First-principles data

Task: estimate the r²SCAN+rVV10 result for Sc3AsSe [P21/m].
Answer: density of states within about 0.4 eV of the Fermi energy 0.653 states/eV per atom

Q: What does AM05 give for neutral antisite germanium on the iridium sublattice (GeIr) (6-fold site) in Ti4Ir7Ge6 [Im-3m] (34-atom cell, chemical potentials of the pure elements) (remark: doubtful: it includes the strain energy of another functional's geometry)?
A: The defect formation energy is 4.46 eV.

Task: estimate the WC result for a (10-10) slab of Hf6VAs2 [P-62m] (19.1 Å thick film).
Answer: density of states within about 0.2 eV of the Fermi energy 0.918 states/eV per atom

Task: estimate the HSE12s result for a neutral tungsten vacancy defect (VW) in TaWO4 [Cm] (36-atom host supercell).
Answer: density of states within about 0.4 eV of the Fermi energy 0.171 states/eV per atom

Q: What does r²SCAN give for a neutral Ge vacancy (next to 2 C) in Ge3C2 [Imm2] (30-atom cell)?
A: The average outward displacement of the defect's nearest neighbors is 0.188 angstrom and the largest atomic shift in the host crystal is 0.481 angstrom.

Task: estimate the HSE result for the (100) surface of Ba2RhPdGa [P4/nmm] (8.9 Å film).
Answer: calculated band gap 0.00 eV

Task: estimate the HSE result for Nb3MoAs6 [Cm] (remark: doubtful: it includes the strain energy of another functional's geometry).
Answer: excess enthalpy over a mechanical mixture of C2/m Mo2As3 and C2/m Nb2As3 -11.33 meV/atom

Task: estimate the MACE-MPA-0 (machine-learned potential) result for substitutional lithium on the palladium site (LiPd) in Sr2PdSn3 [Fmmm] (on 1 of 4 sublattice sites).
Answer: substitution energy 0.53 eV

Q: What does HSE give for a (110) slab of Y2CoAl [P4/mmm] (7.2 Å thick film)?
A: The total magnetic moment per atom is 0.20 Bohr magnetons per atom.

Task: estimate the DFT-LDA result for substitutional ruthenium on the zirconium site (RuZr) in 1T-ZrTe2 (on 1 of 9 sublattice sites).
Answer: density of states within about 0.4 eV of the Fermi energy 0.393 states/eV per atom

Task: estimate the MS0 result for the (110) surface of BaSrTe2 [P4/mmm] (10.2 Å film).
Answer: E_vac − E_CBM 2.21 eV

Task: estimate the HSE result for substitutional phosphorus on the selenium site (PSe) (site 4 of 4) in Pt4SSe4Te3 [P1] (on 1 of 8 sublattice sites) (remark: doubtful: the average over energy may be far from the value at the Fermi level itself, and can even change the other way).
Answer: density of states within about 0.4 eV of the Fermi energy 0.176 states/eV per atom

Q: What does HSE give for Cd4ZnHgTe6 [P1]?
A: The calculated band gap is 1.29 eV.

Task: estimate the PBEsol+D3(BJ) result for a neutral silicon vacancy defect (VSi) in ZnSiO3 [R32] (40-atom host supercell).
Answer: net spin magnetic moment per cell 3.989 μB and largest on-site spin moment 0.409 μB

Task: estimate the GGA-PBEsol result for a neutral aluminum vacancy defect (VAl) in La3FeAl3Si2 [P31m] (27-atom host supercell).
Answer: density of states within about 0.4 eV of the Fermi energy 0.571 states/eV per atom, spin polarization near E_F -3.33 %, net spin magnetic moment per cell 0.308 μB and largest on-site spin moment 0.678 μB

Task: estimate the r²SCAN result for the (001) surface of TaNiGe [Pnma] (14.2 Å film).
Answer: density of states within about 0.2 eV of the Fermi energy 0.711 states/eV per atom